| Formula | Space group | Functional | Result |
|---|---|---|---|
| KAuSe | No. 63 | HSE06+D3 | calculated band gap Eg 2.72 eV |
| KBaSb | F-43m | r2SCAN meta-GGA | calculated Eg (direct) 1.62 eV |